Computed values

| Formula | Symmetry | System | Method | Remark | Result |
|---|---|---|---|---|---|
| B-Ta2O5 | C2/c | Ca on Ta's site | r²SCAN | - | unpaired-electron count n_unp at a net charge of -1 0.0; unpaired-electron count n_unp at a net charge of -2 1; unpaired-electron count n_unp at a net charge of -3 0.0 |
| monoclinic Nb7 P4 | #12 | r2SCAN structure, axes b < c < a | r2SCAN+SOC + Boltzmann transport with a constant mean free path | not checked against measurements | transverse orbital magnetoresistance ratio averaged over three axes for field times mean free path of 100 T nm 5.1 %; transverse orbital magnetoresistance ratio averaged over three axes for field times mean free path of 1000 T nm 96 %; ordinary (orbital) longitudinal magnetoresistance averaged over three axes at a field–mean-free-path product of 100 T nm 3.0 %; ordinary (orbital) longitudinal magnetoresistance averaged over three axes at a field–mean-free-path product of 1000 T nm 44 % |
| gas-phase dissociative ionization e⁻ + Ti(NMe2)3 → Ti(NMe2)2 + NMe2⁺ + 2 e⁻ | - | - | B2GP-PLYP-D3(BJ)//ωB97X-D3(BJ) | not checked against measurements; a ground state's spin is unsure; the ion is taken intact, though it has a lower isomer | 0 K thermochemical threshold energy 12.47 eV |
| (0001)-oriented β-Si₃N₄ with surface concentrations of 6.0 × 10¹⁴ NH₂/cm² and 6.0 × 10¹⁴ NH/cm² | - | C atom (in C3H12HfN3; bonded to 3 H and N) of the adsorbed product of the step N-Hf(NH2)(NEtMe)2* + NH3 → N-Hf(NH2)2(NEtMe)* + HNEtMe (earlier: Hf(NEtMe)4 binds at N-H and loses NEtMe as HNEtMe, then NH3 replaces the grafted group's NEtMe with NH2, releasing HNEtMe), coverage 0.67 per nm² | HSE06 ΔSCF on r2SCAN+rVV10 geometries | not checked against measurements; the product may have lower forms | XPS chemical shift of C 1s referenced to C bonded to 3 H and one N in TEMAHf vapor -1.29 eV |
| post-reaction complex of the abstraction MoI₄ + SiH₃ → MoI₃ + SiH₃I in the gas phase | - | quartet | r2SCAN-D4//ωB97X-D3(BJ) | not checked against measurements | enthalpy relative to the separated reactants at 298 K -85.3 kJ mol⁻¹ |
| reaction [RuCl2(CO)3]2(g) → 2 Ru(s) + 3 C(s) + 3 CO2(g) + 2 Cl2(g) | - | - | optB88-vdW//rev-vdW-DF2 | this method missed its lab check, putting depositions too far uphill | electronic reaction energy ΔEr 2.59 eV; free energy of reaction, ΔGr, at 200 °C and a partial pressure of 1 bar for each gas 0.33 eV; free energy of reaction, ΔGr, at 300 °C and a partial pressure of 1 bar for each gas -0.11 eV; free energy of reaction, ΔGr, at 400 °C and a partial pressure of 1 bar for each gas -0.54 eV |
| amorphous oxide with a metal composition of In:Ga:Zn = 2:3:1 | - | O atom (bonded to 2 Ga and 1 Zn at 1.85 to 1.97 Å), defect-free, quenched sample 1 | r²SCAN | such values missed their lab check; a learned potential made the glass | ¹⁷O NMR quadrupolar coupling parameter C_Q 5.46 MHz; electric-field-gradient (EFG) asymmetry η 0.28 |
| Ni2Al3 | P-3m1 | off-center C on Ni's site | LAK + defect scattering theory | not checked against measurements | direction-averaged residual resistivity per atomic percent in the dilute limit 54.5 μΩ cm per at.% |
| reaction CCO* → CO* + C* on Ir(111) precovered with 3.9 CO per nm² | - | 1.03 nm² cell | r2SCAN+rVV10//rev-vdW-DF2 | the same calculation in rev-vdW-DF2 missed its lab check on clean surfaces' barriers | forward barrier Ea,fwd, referenced to the adsorbed reactant 0.56 eV; ETS − E(separately adsorbed products) 1.29 eV; transition-state energy relative to that on the clean surface, both referenced to the gas phase 0.34 eV |
| rhombohedral Ga1 In1 O4 Zn1 | #160 | P substituting for O, ordered model, (3 Ga + 1 Zn)-coordinated O site, charge -1 | r²SCAN | - | distance between P and its 3 nearest Ga neighbours 2.20 Å; k_stretch(P–Ga) for the 3 nearest Ga atoms 12.1 eV/Å²; dNN(P–In) 2.48 Å; radial force constant of the shortest P–In pair 7.8 eV/Å²; dNN(P–Zn) 2.91 Å; radial force constant of the shortest P–Zn pair -0.2 eV/Å² |
| Ti_Hf in the TiN(001)/m-HfO₂(010)/TiN(001) stack with 7.5 excess O per nm² | - | 2.9 Å from the electrode's outer plane at interface 1, at a site bonded to 7 O, 9.4×10¹³ per cm² | LAK | one site in one model | number of electrons transferred from the defect to the electrode (Bader) 0.00; Bader partial charge of Ti 2.37 e |
| reaction RuCp2* → Ru(Cp)* + (Cp)* on Ru(0001) | - | - | optB88-vdW//rev-vdW-DF2 | this method puts whole depositions too far uphill | reaction energy with each species adsorbed separately -2.32 eV |